First-principles data

formula, space group, method, reflectance at a wavelength of 450 nm [%], reflectance at a wavelength of 550 nm [%], reflectance at a wavelength of 633 nm [%], reflectance at a wavelength of 650 nm [%]
ScNiRu2C, "P4/mmm, #123", DFT-r2SCAN, 50, 50, 52, 53
Sr2Pd4In3Ga, "P-4m2, #115", DFT-r2SCAN, 51, 70, 74, 75
Sc2WRu3, "Cmmm, #65", DFT-r2SCAN, 56, 57, 58, 58
Sr2AgSn3, "Pmm2, #25", DFT-r2SCAN, 47, 50, 44, 44
MgAg2Au, F-43m, DFT-r2SCAN, 63, 83, 93, 93
HfPSe, "P4/nmm, #129", r2SCAN+rVV10, 34, 31, 34, 35
Sr2ZnSn2, "C2/m, #12", DFT-r2SCAN, 57, 53, 50, 50
AcRuIrGe2, "I-4m2, #119", DFT-r2SCAN, 42, 44, 44, 43
CaPd2Zn2, "I4/mmm, #139", DFT-r2SCAN, 56, 68, 71, 71
Pd2Pt6Al, "P42/mnm, #136", DFT-r2SCAN, 63, 70, 73, 73
Sc2Ag2Ga3, "Cmcm, #63", DFT-r2SCAN, 41, 54, 55, 55
BaIr2Si2, I4/mmm, DFT-r2SCAN, 36, 40, 50, 51
Chevrel MgMo6S8, -, DFT-r2SCAN, 39, 46, 46, 46
Ba2IrO3, "Immm, #71", DFT-r2SCAN, 17, 32, 43, 43
Ca4Au5In, "P4/mmm, #123", DFT-r2SCAN, 57, 60, 66, 68
CaZrFe4Si4, "P4/mmm, #123", DFT-r2SCAN, 43, 47, 51, 51